tetragonal CuAlSe2(101) grown on orthorhombic Rb2Se3(110) was studied in r2SCAN+rVV10 with HSE06 band edges, where its VBM of CuAlSe2 relative to Rb2Se3 equals -0.426 eV and its CBM of CuAlSe2 relative to Rb2Se3 equals 0.340 eV.

Ir(001) on MgF2(110) (rutile structure) was studied in r2SCAN+rVV10 (remark: this method failed a lab check: a work of adhesion's change between two substrates), where its work of interfacial separation per unit area equals 0.670 J/m², its work of adhesion (capped at twice the metal surface energy) equals 0.671 J/m² and its Young contact angle θ_Y equals 144 °.

Cu3Au(111) on TeO2(101) was studied in r2SCAN+rVV10 with HSE06 band edges, where its n-type barrier height equals 1.52 eV.

Within r2SCAN+rVV10 with HSE06 band edges, tetragonal BaZrN2(001) grown on orthorhombic Ca2Si(100) is found to have a VBM of BaZrN2 relative to Ca2Si of -1.64 eV and a CBM of BaZrN2 relative to Ca2Si of -0.336 eV.

Within HSE06 with r2SCAN's spin-orbit shift, a vertical LaOCl/WSe2 heterostructure of monolayers is found to have a computed energy gap of WSe2 of 1.72 eV and a computed energy gap of LaOCl of 5.90 eV.

the hexagonal Hf3Al3C5(0001)/trigonal AgScSe2(10-10) interface was studied in r2SCAN+rVV10, where its minimum distance across the interface d_min equals 2.44 angstrom and its dipole-induced potential shift at the interface equals -2.18 eV.

tetragonal PbTiO3(100) with a monoclinic CuAl(001) overlayer was studied in r2SCAN+rVV10 with HSE06 band edges (remark: this method failed a lab check: a barrier's change between two metals on one substrate), where its n-type barrier height equals 0.277 eV and its p-type barrier height equals 2.58 eV.

tetragonal In2S3(001) grown on cubic GaAs(100) was studied in r2SCAN+rVV10 with HSE06 band edges, where its VBM of In2S3 relative to GaAs equals -0.679 eV and its CBM of In2S3 relative to GaAs equals -0.0539 eV.

Within r2SCAN+rVV10 with HSE06 band edges, cubic PbSe(111) grown on hexagonal WSe2(0001) is found to have a VBM of PbSe relative to WSe2 of 0.992 eV and a CBM of PbSe relative to WSe2 of -0.113 eV.

the cubic Mo(111)/orthorhombic WP2(111) interface was studied in r2SCAN+rVV10, where its interface separation energy equals 3.93 J/m², its minimum distance across the interface d_min equals 2.31 angstrom and its work function difference (Mo minus WP2) equals -0.622 eV.

monoclinic LaNbO4(010) grown on cubic AlP(110) was studied in r2SCAN+rVV10 with HSE06 band edges, where its VBM of LaNbO4 relative to AlP equals -3.17 eV and its CBM of LaNbO4 relative to AlP equals -0.176 eV.

the cubic MgAl2O4(110)/tetragonal CdZnTe2(100) [zincblende (110)] interface was studied in r2SCAN+rVV10, where its interface separation energy equals 0.500 J/m², its minimum distance across the interface d_min equals 1.93 angstrom and its dipole-induced potential shift at the interface equals -0.0631 eV.